Calculated properties

Crystal  System  Method  Remark  Result
Ga dangling bond back-bonded to three N atoms near the interface of SiO$_{2}$ on the polar faces of GaN  0.7 Å into the GaN from interface 1, the Ga face, (0001), of GaN against SiO2, total charge 0, reaction: among the atoms of Ga-F + H2O, a step that breaks Ga-O, Ga-F and O-H and forms Ga-O, Ga-O and F-H  RPBE  one path at one site in one model; a more direct path may be much lower; an end point may not be fully relaxed; may include a change elsewhere in the stack; the path dips below its end; not checked against measurements  reverse barrier 0.10 eV
Si diffusion along the Σ5 (001) twist grain boundary in bcc Mo  -  RPBE  the same calculation in r2SCAN missed its lab check  energy of the substitutional Si above the most stable state of Si there 0.00 eV; energy of the pair of substitutional Si and a vacancy on Mo sites above the most stable state of Si there 1.29 eV; energy of the Si interstitial or interstitialcy above the most stable state of Si there 1.01 eV
Pt substituting for one Si atom at a depth of 3.4 Å in Si/Ti-terminated TiSi(210)  axes b < c < a  RPBE on rescaled rev-vdW-DF2 geometries  the same calculation in rev-vdW-DF2 missed its lab check on pure metals  substitution energy (Pt taken from solid Pt, Si returned to solid Si) 0.31 eV; segregation energy (from the like site 5.0 Å deep, negative if this site is favored) -0.05 eV
monoclinic gallium oxide  substitutional Be on the Ga site paired with substitutional Ca on the Ga site, in its lowest form at each charge  HSE06 hybrid DFT  the pair may not be bound; not checked against measurements  lowest principal value of the elastic dipole (positive if it expands the crystal) (charge -2, Fermi level at the valence band top) 4.6 eV; middle principal value of the elastic dipole (positive if it expands the crystal) (charge -2, Fermi level at the valence band top) 7.2 eV; highest principal value of the elastic dipole (positive if it expands the crystal) (charge -2, Fermi level at the valence band top) 7.9 eV
gallium nitride  substitutional Mg on the Ga site paired with a Ga vacancy, net spin 2 μB at charge +2 and 1 μB at charge +1  HSE06 + one-dimensional multiphonon theory  the same atoms are lower as another defect; the carrier changes its orbital on the way; from an extrapolated curve; such values missed their lab check badly, and real capture can be far faster  direct multiphonon capture cross-section at 300 K (hole capture at charge +1) 3.1e-18 cm²; direct multiphonon capture cross-section at 150 K (hole capture at charge +1) 7e-19 cm²; direct multiphonon capture cross-section at 450 K (hole capture at charge +1) 5.6e-18 cm²; direct multiphonon capture coefficient at 300 K (hole capture at charge +1) 3.1e-11 cm³/s; activation energy of the capture cross-section near 300 K (hole capture at charge +1) 0.04 eV
bare Ru(0001)  band of the C-O stretch of O bonded to C and Ru (2 modes per cell) at the reacting site after the step W(CO)5* → W(CO)4* + CO* (earlier: W(CO)6 dissociates at its bond to CO), 1.0 nm² cell  r2SCAN+rVV10  such values missed their lab check in r2SCAN+rVV10; the product may have lower forms  harmonic wavenumber (intensity-weighted mean) 1530 cm-1
β-Si$_{3}$N$_{4}$(0001) surface terminated with 6.0 NH$_{2}$ and 6.0 NH per nm²  band of the rock of NH2 bonded to Si (5 modes per cell) at the reacting site before the step Ru(dmbd)(CO)3 → Ru(dmbd)(CO)2* + CO (dmbd = 2,3-dimethylbutadiene), 1.5 nm² cell  r2SCAN+rVV10  such values missed their lab check in r2SCAN+rVV10  harmonic wavenumber (intensity-weighted mean) 879 cm-1; harmonic wavenumber with D in place of H 703 cm-1
Co_Al at the Σ3 (112)[1$\bar{1}$0] STGB in L1₂ Al$_{3}$Sc  0.61 solute atoms per nm²  DFT-LDA  the functionals differ on the solute's moment  magnetic moment of the Co solute 0.00 μB
rhombohedral lanthanum aluminate  substitutional Y on the La site, in the growth that favours it most, with chemical potentials relative to the elements of -8.04 eV for Y and -7.9 eV for La  r2SCAN with HSE06 band edges  not checked against measurements  formation energy with Fermi level at valence band top (charge 0) 0.44 eV; formation energy with Fermi level in mid gap 0.44 eV
clean TiN(100) surface after addition of 11.2 O/nm²  recoil ejection of O from the surface, kick along the outward normal to the O atom, which has 2 O-Ti bonds to the surface and is outermost, 0.71 nm² cell at 0 K, one trajectory after a recoil of 10.04 eV  r2SCAN molecular dynamics  -  magnetic moment within the O's atomic spheres (at 5.01 fs) 0.00 μB; magnetic moment within the O's atomic spheres (at 10.73 fs) 0.00 μB; magnetic moment within the O's atomic spheres (at 16.65 fs) 0.83 μB; magnetic moment within the O's atomic spheres (at 25.47 fs) 1.03 μB; magnetic moment within the O's atomic spheres (at 36.48 fs) 1.21 μB; magnetic moment within the O's atomic spheres (at 49.93 fs) 1.27 μB
am-SiO$_{2}$ with a surface OH concentration of 4.1 per nm²  C atom (in C2H7O2Si; bonded to 3 H and Si) of the adsorbed product of the step O-SiMe(OMe)2* + H2O → O-SiMe(OH)(OMe)* + MeOH (earlier: SiMe(OMe)3 binds at O-H and loses OMe as MeOH), coverage 0.69 per nm²  r2SCAN ΔSCF on r2SCAN+rVV10 geometries  its lab check passed, but had no case like this; one small patch, and a learned potential made the glass; the surface is metastable, as it has a lower form; the product may have lower forms  core-level C 1s binding energy (from the vacuum level of the adsorbate-free surface, calibrated to one measured line) 290.09 eV
the reaction Ir(MeCp)(chd)* → Ir(chd)* + (MeCp)* on Ir(100)  chd: 1,3-cyclohexadiene  harmonic transition-state theory on r2SCAN+rVV10//rev-vdW-DF2  the same calculation in rev-vdW-DF2 missed its lab check on barriers  log10 of the backward rate constant in s⁻¹ (300 °C, per site at unit coverages) -4.4; log10 of the reaction probability per collision from the gas (300 °C) 0.0